Crystal; Case; Theory; Remark; Result
non-ferroelectric orthorhombic HfO2 with Pbcn symmetry; lattice-matched to the polar phase's (101) plane under +2% biaxial strain, in its own preferred orientation by energy; r2SCAN+rVV10; -; "average AIM (Bader) charge of Hf 2.74 e; average AIM (Bader) charge of O -1.37 e"
the reaction CO2* → CO* + O* on Mo(110) precovered with 6.2 O per nm²; 1.12 nm² cell; harmonic transition-state theory on rev-vdW-DF2; "this method missed its lab check on clean surfaces' barriers; the layer rearranges into a higher form than its reference, and a lower one may exist"; "log10(k1/s⁻¹), forward step, T = 200 °C 10.8; log10(k1/s⁻¹), forward step, T = 300 °C 11.3; log10(k1/s⁻¹), forward step, T = 400 °C 11.6; log10 of the backward rate constant in site⁻¹ s⁻¹ at 300 °C and unit coverages -3.0"
Ir(111), with a quarter layer of O in fcc hollows (2×2); "surface O atom (bonded to Ir, and to P of the adsorbate; 0.9 Å above the adsorbate-free surface's top heavy atom) beside reacted PCl3 (split into Cl2P (on Ir and O) and Cl (on Ir)), coverage 0.98 per nm²"; r2SCAN ΔSCF on r2SCAN+rVV10 geometries; "its lab check passed, but had no case like this; other products may be lower"; EB(O 1s) (EF = 0, calibrated to one experimental line) 530.30 eV
elementary step CCCC* → 2C2* on the Rh(111) surface; -; optB88-vdW//rev-vdW-DF2; not checked against measurements; reaction energy relative to isolated adsorbed species, without coadsorbate interactions 0.24 eV
originally adsorbate-free Ge(100) with buckled dimer rows in p(2×2) order, with 3.1 F nm⁻² added by adsorption; 1.28 nm² supercell; r2SCAN+rVV10; -; broken back-bond count per simulation cell 0.0
amorphous hydrogenated silicon carbide (a-SiC:H) containing 42 at.% hydrogen (Si40C44H60 model); reaction Si-Si + H2O → Si-OH + H-Si of one molecule with one Si-Si bond, for one 2.41 Å bond taken as typical, between an attacked Si with 3 C and 1 Si nearest neighbours and a leaving Si with 3 C and 1 Si at 100°, 104° and 118° to the bond; transition-state theory on r2SCAN+rVV10; "not checked against measurements; the glass is a bond-switching model; may be several orders of magnitude too high; the highest of 2 saddles; no tunnelling or back reaction"; "log10 rate coefficient (s⁻¹, molecule already at the bond, 25 °C) -30.1; log10 of the reaction rate per bond in s⁻¹ at 25 °C, in equilibrium with the gas at 1 bar -37.4"
wurtzite zinc oxide; P dopant on an O site, charge 0, spin 1/2, about C1 symmetry, nucleus: Zn with 3 O at 1.95 to 1.98 Å and 1 P at 2.29 Å, 2.29 Å from the atom with the most spin; HSE06; -; "zinc-67 nuclear quadrupole coupling constant (NQCC) 14.3 MHz; quadrupolar asymmetry parameter ηQ 0.81; ∫(ρ↑ − ρ↓) dV over the atom's Voronoi cell 0.053 electrons; s-orbital spin population in the atom's PAW sphere 0.003 electrons; p-projected spin magnetization within the atom's PAW sphere 0.016 electrons; atomic d spin population ρd (PAW sphere) 0.018 electrons"
T-phase (P4mm) KNbO3 (001) layer between two grounded Rh (001) contacts; 17 cation planes thick, ending in NbO2, fcc Rh strained to fit the film, abrupt single-domain model, planes counted from the interface that the polarization points away from; r2SCAN+rVV10; not checked against measurements; "out-of-plane polar cation–anion displacement in cation layer 1 0.03 Å; out-of-plane polar cation–anion displacement in cation layer 2 0.11 Å; out-of-plane polar cation–anion displacement in cation layer 3 0.12 Å; out-of-plane polar cation–anion displacement in cation layer 4 0.08 Å; out-of-plane polar cation–anion displacement in cation layer 5 0.12 Å; out-of-plane polar cation–anion displacement in cation layer 6 0.07 Å"
diamond cubic silicon; Ni substitutional, charge -1, spin 1/2, about Cs symmetry, nucleus: Si with 1 Ni at 2.24 Å and 3 Si at 2.30 to 2.38 Å, 2.24 Å from the atom with the most spin; r2SCAN on HSE06 geometries; "not the lowest state that a search found; the ground state is unsure"; ∫(ρ↑ − ρ↓) dV over the atom's Voronoi cell 0.011 electrons
α-cristobalite SiO2(101) with 4.9 single silanols per nm²; "etch step (*O)GeF3 + H2O(g) → *OH + GeF3(OH)(g) (H2O breaking the last Ge-O back bond; once the site has reacted with 2 HF; Ge in place of the reacting Si atom; the site also has a dative bond to *OH), 1.63 nm² cell"; HSE06-D3(BJ)//r2SCAN+rVV10 with a CCSD(T) cluster correction; r2SCAN+rVV10 missed its lab check on barriers; "reaction barrier measured from the adsorbed initial state 1.18 eV; TS energy relative to isolated reactants 0.46 eV; E(TS) − E(adsorbed products) 1.09 eV; maximum energy increase from any state to any later state along the reaction path, counting desorption 1.18 eV"
a-InGaZnO4 at a low density of 5.53 g/cm³; "O atom (bonded to 1 In, 1 Ga and 1 Zn; 2.78 Å from the defect) at an O vacancy holding one H (charge -1; as H on metal; the missing O was bonded to 1 In, 2 Ga and 1 Zn; nearest metals Ga at 1.8 Å, In at 2.5 Å, Ga at 2.5 Å, Zn at 2.7 Å and Zn at 2.9 Å)"; LAK on r2SCAN geometries; "such values missed their lab check; a learned potential made the glass; it may ionize in a larger cell; metals trap two of the electrons, and in HSE06 such forms are almost never as stable as charge +1; includes a lasting rearrangement of the glass"; oxygen-17 quadrupolar coupling C_Q 4.67 MHz
ZnO (P63mc) with S on 2.78% of the O sites (1.2×10²¹ cm⁻³); periodic array of neutral dopants, at the undoped r2SCAN lattice, no spin-orbit coupling; HSE06 on r2SCAN geometries; not checked against measurements; "ratio of doped to pristine conduction band velocity where EF would lie with one electron per dopant, corrected for the array's zone folding 1; Bloch character of the unfolded conduction band at the filling level for one electron per dopant atom 97 %; projection of the conduction band onto S atoms at the Fermi energy for one electron per dopant atom 1.6 %; contribution of the replaced host atom to the conduction band before doping, at the Fermi level for one electron per dopant 1.5 %"